Simulation summary

## Nb2Mo5 (No. 12), -1.5% equibiaxial strain in (001)
r²SCAN results
longest distance from Mo to its first shell of neighbours: 2.792 Å
strain normal to the (001) plane: 1.249 %

## MoO3-II, +1.5% [100] uniaxial strain
r²SCAN+rVV10 results
longest distance from Mo to its first shell of neighbours: 1.943 Å
mean transverse strain: -0.400 %